First-principles data

With HSE06+SOC, we obtain for holes in orthorhombic SnAg$_2$SeS$_2$ [No. 36] a Seebeck coefficient at 900 K (doping 1e+18 per cm³) of 676 μV/K, a Seebeck coefficient at 900 K (doping 1e+19 per cm³) of 540 μV/K, a Seebeck coefficient at 900 K (doping 1e+20 per cm³) of 344 μV/K and a Seebeck coefficient at 900 K (doping 1e+21 per cm³) of 160 μV/K.

Calculations on conduction-band electrons in rhombohedral LaSb$_5$O$_{12}$ [No. 166] with r2SCAN+SOC yield a Seebeck coefficient at 900 K (doping 1e+18 per cm³) of -759 μV/K, a Seebeck coefficient at 900 K (doping 1e+19 per cm³) of -560 μV/K, a Seebeck coefficient at 900 K (doping 1e+20 per cm³) of -362 μV/K and a Seebeck coefficient at 900 K (doping 1e+21 per cm³) of -160 μV/K.